formula, system, theory, remark, ΔBE(F 1s) vs. F bonded to Si in SiF4(g) (adsorbate-free surface work function Φ added) [eV], "F 1s CLS in the initial-state approximation, relative to F bonded to Si in gas-phase SiF4, after addition of the adsorbate-free slab's work function [eV]", "final-state contribution to the F 1s core-level shift relative to F bonded to Si in gas-phase SiF4, with the work function of the adsorbate-free surface added [eV]"
adsorbate-free Mo(110), "F atom (bonded to 3 Mo of the surface) of reacted SiF4 (split into F3Si (on Mo) and F (on Mo)), at a coverage of 0.89/nm²", r²SCAN ΔSCF on r²SCAN+rVV10 geometries, not checked against measurements; other products may be lower, -5.29, -0.44, -4.85